DFT results

zinc-blende SiGe (F-43m), vacancy of Ge next to a vacancy of Si, an ordered alloy, charge +1, spin 1/2, about Cs symmetry, nucleus: Ge with 4 Si at 2.38 to 2.44 Å, 5.97 Å from the atom with the most spin, mean of 2 alike; r²SCAN on HSE06 geometries (remark: the isotropic part lacks core polarization); isotropic ⁷³Ge hyperfine coupling a: -9.78 MHz; axial ⁷³Ge hyperfine coupling b (A∥ = a + 2b): -1.25 MHz
diamond-cubic Ge (Fd-3m), interstitial Ge, at the measured lattice, charge +1, spin 1/2, about Cs symmetry, nucleus: Ge with 6 Ge at 2.47 to 2.88 Å, part of the defect, 2.49 Å from the atom with the most spin; hybrid DFT (HSE06) (remark: this charge is never the stable one; the isotropic part lacks core polarization); isotropic ⁷³Ge hyperfine coupling a: 3.91 MHz; axial ⁷³Ge hyperfine coupling b (A∥ = a + 2b): -4.97 MHz
tetragonal GeO$_{2}$, Ge vacancy neighboring interstitial H, charge -2, spin 1/2, about Cs symmetry, nucleus: Ge with 6 O at 1.86 to 1.92 Å, 1.92 Å from the atom with the most spin; DD-PBE0 on HSE06 geometries (remark: the isotropic part lacks core polarization); isotropic ⁷³Ge hyperfine coupling a: 10.4 MHz; axial ⁷³Ge hyperfine coupling b (A∥ = a + 2b): 0.27 MHz
α-Al$_{2}$O$_{3}$ (R$\bar{3}$c), Ge replacing Al neighboring an O vacancy, charge 0, spin 1/2, about C1 symmetry, nucleus: Ge with 3 O at 1.95 to 2.20 Å, part of the defect and with the most spin; PBEsol on HSE06 geometries (remark: the isotropic part lacks core polarization); isotropic ⁷³Ge hyperfine coupling a: -757 MHz; axial ⁷³Ge hyperfine coupling b (A∥ = a + 2b): -5.35 MHz